Calculated properties

Task: estimate the r²SCAN result for Cd substituting for Zr in rock-salt ZrC (space group Fm-3m) (1 in 16).
Answer: density of states within about 0.4 eV of the Fermi level 0.228 states/eV per atom

Q: What does r²SCAN give for a neutral W vacancy in Nb6WRh (space group Pm-3) (32-atom cell)?
A: The density of states within about 0.4 eV of the Fermi level is 0.996 states/eV per atom.